{"formula": "wurtzite GaN alloyed with Lu at 25% of the cation sites", "case": "stress-free, Ga36Lu12N48 SQS supercell, one configuration", "xc": "DFT (LDA)", "remark": "not checked against measurements", "static permittivity perpendicular to c (at fixed strain)": 10.51, "static permittivity along c (at fixed strain)": 12.55}
{"formula": "wurtzite Al0.75Sc0.25N with La on 16.7% of the cation sites", "case": "stress-free, one quasi-random Al28Sc12La8N48 cell", "xc": "DFT (r2SCAN)", "static permittivity perpendicular to c (at fixed strain)": 12.77, "static permittivity along c (at fixed strain)": 16.21}
{"formula": "wurtzite-structure AlN containing 12.5 at.% strontium and 12.5 at.% titanium relative to total cations", "case": "stress-free, Al36Sr6Ti6N48 SQS supercell, one configuration", "xc": "hybrid DFT (HSE06)", "static permittivity perpendicular to c (at fixed strain)": 10.06, "static permittivity along c (at fixed strain)": 11.77}
{"formula": "wurtzite-structure AlN containing 4.17 at.% boron and 4.17 at.% yttrium relative to total cations", "case": "stress-free, Al44B2Y2N48 SQS supercell, one configuration", "xc": "r²SCAN+rVV10", "static permittivity perpendicular to c (at fixed strain)": 8.50, "static permittivity along c (at fixed strain)": 9.74}
{"formula": "wurtzite-structure GaN containing 4.17 at.% calcium and 4.17 at.% zirconium relative to total cations", "case": "stress-free, Ga44Ca2Zr2N48 SQS supercell, one configuration", "xc": "DFT (PBEsol)", "remark": "not checked against measurements", "static permittivity perpendicular to c (at fixed strain)": 10.59, "static permittivity along c (at fixed strain)": 12.13}
{"formula": "wurtzite GaN with Sc on 8.33% of the cation sites", "case": "(0001) film at +2% biaxial strain, one quasi-random Ga44Sc4N48 cell", "xc": "DFT (PBEsol)", "remark": "not checked against measurements", "static permittivity perpendicular to c (at fixed strain)": 11.05, "static permittivity along c (at fixed strain)": 12.30}
{"formula": "wurtzite-structure AlN containing 16.7 at.% lithium and 16.7 at.% phosphorus relative to total cations", "case": "stress-free, Al32Li8P8N48 SQS supercell, one configuration", "xc": "DFT (r2SCAN)", "static permittivity perpendicular to c (at fixed strain)": 10.50, "static permittivity along c (at fixed strain)": 11.39}
{"formula": "wurtzite AlN alloyed with In at 8.33% of the cation sites", "case": "stress-free, Al44In4N48 SQS supercell, one configuration", "xc": "hybrid DFT (HSE06)", "static permittivity perpendicular to c (at fixed strain)": 8.01, "static permittivity along c (at fixed strain)": 9.42}